Task: estimate the a fit to the RPA's screening (on r2SCAN's bands) result for K2Mg2Be3F12 (P2_13).
Answer: range-separation parameter 1.45 Å⁻¹

Q: What does r2SCAN meta-GGA give for PtAg3 (Pm-3m)?
A: The mass density is 12.94 g/cm3, the energy above the lowest-energy combination of other phases is 27 meV/atom, the atomization energy per atom is 3.58 eV atom⁻¹ and the density of states at the Fermi energy is 0.30 per eV per atom.

Task: estimate the perturbation theory for phonon-assisted absorption (PBEsol, moved to HSE06's band edges) result for zincblende Ge0.5Si0.5.
Answer: phonon-assisted α(ħω = Eg + 0.2 eV, T = 300 K) 58.1 per cm and phonon-assisted α(ħω = Eg + 0.2 eV, T = 10 K) 22.7 per cm

Q: What does r2SCAN+rVV10 give for TaNb4Sb4 (I4/m)?
A: The incompressibility is 108 GPa.